Q: What does PBEsol+DMFT give for CoPtCu5 in R3m (+1.2% biaxial strain in the (0001) plane)?
A: The largest long-lived d-shell local moment in the paramagnetic state is 1.292 μB, the largest instantaneous d-shell magnetic moment is 1.784 μB and the ratio of the quasiparticle effective mass to the band mass is 3.148.

Task: estimate the PBEsol+DMFT result for hexagonal Ta4Nb3 in P6/mmm (on the lattice of Ta4V3).
Answer: largest long-lived d-shell local moment in the paramagnetic state 0.086 μB, largest instantaneous d-shell magnetic moment 1.704 μB and ratio of the quasiparticle effective mass to the band mass 1.029

Q: What does PBEsol+DMFT give for ilmenite nickel titanate (remark: not the ground state)?
A: The largest long-lived d-shell local moment in the paramagnetic state is 1.845 μB and the largest instantaneous d-shell magnetic moment is 1.892 μB.

Task: estimate the PBEsol+DMFT result for Hf3CrN4 in R-3m.
Answer: largest long-lived d-shell local moment in the paramagnetic state 1.801 μB and largest instantaneous d-shell magnetic moment 2.360 μB

Q: What does PBEsol+DMFT give for Ta2VO6 in P42/mnm (-1% biaxial strain in the (100) plane) (remark: not the ground state)?
A: The largest long-lived d-shell local moment in the paramagnetic state is 2.884 μB and the largest instantaneous d-shell magnetic moment is 2.989 μB.

Q: What does PBEsol+DMFT give for monoclinic CuS (copper(II) sulfide) in C2/c?
A: The largest long-lived d-shell local moment in the paramagnetic state is 0.026 μB, the largest instantaneous d-shell magnetic moment is 0.498 μB and the ratio of the quasiparticle effective mass to the band mass is 1.021.

Q: What does PBEsol+DMFT give for trigonal MnPbTeO6 in P312 (remark: not the ground state)?
A: The largest long-lived d-shell local moment in the paramagnetic state is 2.968 μB and the largest instantaneous d-shell magnetic moment is 3.165 μB.

Task: estimate the PBEsol+DMFT result for tetragonal Pb2NbO4 in I4/mmm.
Answer: largest long-lived d-shell local moment in the paramagnetic state 0.167 μB, largest instantaneous d-shell magnetic moment 1.408 μB and ratio of the quasiparticle effective mass to the band mass 1.083